DFT results

1. Sc2Nb3C4 (space group C2/m, No. 12): PBEsol density of states N(E) averaged over approximately EF ± 0.4 eV 0.347 states/eV per atom
2. Ti4AuGaC2 (space group P-6m2, No. 187): r2SCAN formation enthalpy -0.83 eV atom⁻¹
3. Ti3Co2Cu3 (space group P-62m, No. 189): r2SCAN+rVV10 formation enthalpy -0.16 eV atom⁻¹
4. LiBa2AgP2 (11-20) surface (space group P-6m2, No. 187), 6.7 Å thick: WC theoretical direct gap Eg,dir 0.522 eV
5. SrCaAg3 (010) surface (space group Cmcm, No. 63), 13.9 Å thick: HSE06 (remark: doubtful: it includes the strain energy of another functional's geometry) surface energy σ 0.51 J/m^2
6. VW (100) surface (space group Cmmm, No. 65), 13.8 Å thick: r2SCAN+D3(BJ)-ATM density of states N(E) averaged over approximately EF ± 0.2 eV 0.873 states/eV per atom, spin polarization near the Fermi level 26.15 %, maximum local spin moment 1.828 μ_B
7. Nb2SiC (space group P63/mmc): vdW-DF-C09 density of states N(E) averaged over approximately EF ± 0.4 eV 0.372 states/eV per atom
8. HfIn2 (space group P4/mmm, No. 123), neutral V_{Hf} defect, 24-site supercell, μ_Hf at the Hf-rich limit: r2SCAN defect formation enthalpy ΔHf 1.46 eV
9. Pd3Ni (space group P4/mmm), neutral Pd vacancy (next to 4 Ni and 8 Pd), 32-atom cell, Pd-rich: r2SCAN defect formation enthalpy ΔHf 1.42 eV
10. La3Al3Si (space group Imm2), (010) surface, 11.0 Å film: LDA density of states N(E) averaged over approximately EF ± 0.2 eV 0.876 states/eV per atom
11. V (space group Im-3m), Pt substituting for V, 6.25% Pt: vdW-DF3-opt1 density of states N(E) averaged over approximately EF ± 0.4 eV 1.322 states/eV per atom
12. RhPt2Pd8 (space group C2/m), (001) surface, 17.7 Å film: r2SCAN+SOC work function Φ 4.89 eV
13. chalcopyrite MgSiAs2 (space group I-42d), Cr substituting for Si, 1 in 16: r2SCAN unit-cell parameter a 5.910 Å, cell length c 10.74 Å, ⟨d⟩ from the doped site to its 4 NNs 2.378 Å, relative change in volume per atom 0.227 %
14. CsCaMnCl6 (space group C2, No. 5): r2SCAN (remark: doubtful) hole effective mass (harmonic mean over directions) 9.062 m_e
15. PtPdAg14 (space group Amm2, No. 38), neutral V_{Ag} defect (site 4 of 7), 32-atom simulation cell: r2SCAN density of states N(E) averaged over approximately EF ± 0.4 eV 0.294 states/eV per atom
16. Ba6NiCu (10-10) surface (space group P-31c, No. 163), 13.2 Å thick: PBEsol work function Φ 2.45 eV
17. anti-Ruddlesden–Popper Ca4Bi2O, Si_{Bi} defect, sublattice concentration 1/10: r2SCAN unit-cell parameter a 4.708 Å, cell length c 16.51 Å, ⟨d⟩ from the doped site to its 9 NNs 3.178 Å, relative change in volume per atom -1.133 %
18. W3Ge (space group Pm-3n), neutral Ge vacancy, 32-atom cell: PBEsol density of states N(E) averaged over approximately EF ± 0.4 eV 0.439 states/eV per atom
19. In7AlSb8 (space group Amm2, No. 38), neutral V_{Sb} defect (site 4 of 4), 32-atom cell, μi = μi(pure element): SevenNet-0 (machine-learned potential) defect formation enthalpy ΔHf 1.79 eV
20. CrRu3 (10-10) surface (space group P63/mmc, No. 194), 11.5 Å thick: rev-vdW-DF2 (remark: doubtful: it includes the strain energy of another functional's geometry) surface energy σ 2.89 J/m^2
21. SrRhZnIn (space group R3m), (11-20) surface, 8.8 Å film: HSE06 density of states N(E) averaged over approximately EF ± 0.2 eV 0.549 states/eV per atom
22. TaCrB4 (space group P6/mmm), (11-20) surface, 7.6 Å film: HSE06 theoretical electronic band gap 0.00 eV
23. Pt5SiBi (space group P4/mmm, No. 123), neutral V_{Pt} defect (11-fold site), 28-atom cell, μi = μi(pure element): rMS-RPBEl (remark: doubtful: it includes the strain energy of another functional's geometry) defect formation enthalpy ΔHf 0.98 eV
24. Pt2Ga2Al (space group P-3m1): PBEsol volume 16.1 A^3/atom
25. ScPdIn2 (space group Cmcm, No. 63): PBEsol+DMFT maximum dynamically screened moment of a d shell in the paramagnetic state 0.015 μ_B, largest instantaneous d-shell magnetic moment 0.709 μ_B, quasiparticle mass enhancement 1.003
26. MnS2, neutral Mn vacancy in a sheet, 36-atom cell: r2SCAN geometric thickness (center to center of the outermost atoms) 2.632 Å, mean outward relaxation of the nearest neighbours around the defect 0.066 Å, largest displacement magnitude among host-lattice atoms 0.074 Å
27. CuAlSSe (010) surface (space group Cc, No. 9), 7.6 Å thick: HSE06 electron affinity χ 3.36 eV
28. Y2CuO4 (space group I4/mmm, No. 139): HSE06 theoretical electronic band gap 0.00 eV
29. CaYPt4Sn2 (space group P-6m2, No. 187), Au_{Pt} defect (next to 3 Ca, 4 Pt, 3 Sn and 1 Y), sublattice concentration 1/16: AM05 density of states N(E) averaged over approximately EF ± 0.4 eV 0.470 states/eV per atom
30. PtPdTe2Se2 (010) surface (space group P21/c, No. 14), 6.5 Å thick: r2SCAN theoretical direct gap Eg,dir 0.568 eV
31. Cd3HgS3Se (space group Cm): HSEsol theoretical electronic band gap 1.29 eV
32. Cu3AsSe4 (space group I-42m), Li substituting for Cu (site 2 of 2), 1 in 12: optPBE-vdW substitutional energy -1.52 eV